Computed values

When Mg3 Pt2 Sr1 (space group C2/m, monoclinic) is calculated with r2SCAN meta-GGA, the ρλ along the worst axis is 28.9 ×10⁻¹⁶ Ω m².
We ran r2SCAN meta-GGA on Ga1 In2 Mg7 (space group P3m1, trigonal) and found that its ε′(633 nm) is 7.3 and its Im(ε) at 633 nm is 68.
When Cd1 H4 N12 P6 (space group Cmce, orthorhombic) is calculated with r²SCAN shifted to the HSE06 gap, the index of refraction along a at a wavelength of 589 nm is 1.97, the refractive index nb at 589 nm is 1.99 and the real part of the refractive index for E ∥ c at 589 nm is 1.95.
When Cl6 In1 Rb1 Tl2 (space group R-3, rhombohedral) is calculated with r²SCAN+rVV10, the me* (∥ ab) is 6.6 m₀ and the electron m* (∥ c) is 3.5 m₀.
We ran r2SCAN meta-GGA on B1 Ca1 Ni4 (space group P6/mmm, hexagonal) and found that its B0 is 151 GPa.
We ran r²SCAN+rVV10 shifted to the HSE06 gap on PuI2Cl (space group Immm) and found that its calculated absorption threshold measured from the band-gap energy is 0.79 eV, its photon energy at which the direct absorption coefficient reaches 10 μm⁻¹ is 3.39 eV, its α_dir(589 nm) is 0.00 per μm and its ideal solar cell efficiency η (thickness L = 0.5 μm, direct absorption) is 2.1 %.
When Mg1 Ni1 O6 Pu1 (space group C2/c, monoclinic) is calculated with r²SCAN+U, the density of states effective mass for electrons is 3.0 m₀, the electron effective density of states (Nc) at 300 K is 1.3e+20 cm^-3, the energy separation to the next conduction band of the same spin is 0.00 eV, the energy of the opposite-spin conduction band minimum above the CBM is 0.60 eV, the hole effective mass is 2.9 m₀ and the hole density-of-states effective mass is 4.0 m₀.
When Br6 Cs1 Hg2 Na1 (space group R-3, rhombohedral) is calculated with r²SCAN+rVV10 shifted to the HSE06 gap, the photon energy at which the direct absorption coefficient reaches 1 μm⁻¹ is 3.76 eV, the calculated absorption threshold measured from the band-gap energy is 0.49 eV, the photon energy at which the direct absorption coefficient reaches 10 μm⁻¹ is 4.04 eV, the α_dir(589 nm) is 0.00 per μm and the ideal solar cell efficiency η (thickness L = 0.5 μm, direct absorption) is 0.7 %.